Crystal & Space group & Case & Method & Remark & Result \\
\hline
monoclinic hafnium dioxide & P21/c, No. 14 & Sr substituting for Hf neighboring Sn substituting for Hf (Sr_{Hf}–Sn_{Hf}), charge -1, spin 1/2, about C1 symmetry & DFT-HSE06 & this charge is never the stable one & net spin magnetization summed over all Hf sites -0.02 electrons; net spin magnetization summed over all O sites 1.01 electrons; net spin magnetization summed over all Sn sites -0.01 electrons; net spin magnetization summed over all Sr sites 0.01 electrons \\
α-cristobalite SiO2(101) with 4.9 single silanols per nm² & - & reaction O-AlMe2* + H2O2 → O-AlMe(OOH)* + CH4 (co-reactant's ligand exchange; following O-H* + AlMe3 → O-AlMe2* + CH4; the grafted Al is bonded to one O and one OH of the surface), 1.63 nm² cell & r2SCAN+rVV10 & - & d(Al–O) of the new bond in the product 1.79 Å; d(H–O) of the new bond in the product 0.98 Å \\
formation of SnF2Cl(OH) and Sn(OH)4 from HCl and Sn(OH)3(OSnF2(OH)) in an aqueous medium & - & undissociated molecules at 1 mol/L in pure water, no explicit solvent & ωB97M-V/C-PCM//B3LYP-D4 & checked against only a few measurements & change in Gibbs energy on reaction at 25 °C -54.6 kJ/mol \\
CCCH2CH2CH(O)CCHCH ring adsorbed on Ir(100) & - & - & rev-vdW-DF2 & - & net Bader charge of the adsorbate -0.93 e; work function change upon adsorption at one adsorbate per 1.19 nm² -1.18 eV; top harmonic vibrational frequency of the adsorbed species 3062 1/cm \\
Cl-modified Al(111) (10.9 Cl nm⁻² added to the bare surface) & - & recoil ejection of AlCl from the surface, kick along the outward normal to the group fragment of 1 Al and 1 Cl as a whole with ligands that it shared with its neighbours, which has 7 Al-Al and 1 Cl-Al bonds to the surface and whose Al lies 5.66 Å below the highest atom, 0.83 nm² cell at 0 K & DFT-r2SCAN & this method missed its lab check on differences between elements' cohesive energies & frozen-atom removal energy (to take neutral fragment of 1 Al and 1 Cl far away with every atom frozen) 2.52 eV \\
polar orthorhombic Pca21 phase of Hf0.5Zr0.5O2 codoped with nitrogen on 1.56% and fluorine on 1.56% of the anion sites & - & stress-free, one quasi-random Hf16Zr16O62NF cell, uniform polarization reversal through the tetragonal structure & DFT-PBEsol & not checked against measurements & ferroelectric switching barrier 60.8 meV per formula unit; energy offset of the reversed-polarization state from the starting state, without dopant migration 2.1 meV per formula unit; Ps along c (ΔP/2) 52.8 μC cm⁻² \\
an extra He atom in amorphous WN & - & mean over cells & r2SCAN on a learned potential's geometries & a learned potential made the glass & mean jump length along the easiest percolating path 2.7 Å \\
gaseous Cr(CO)4(N2) & - & name: tetracarbonyl(dinitrogen)chromium & ωB97X-D3(BJ) & - & largest angle subtended at Cr by C and N 173 deg \\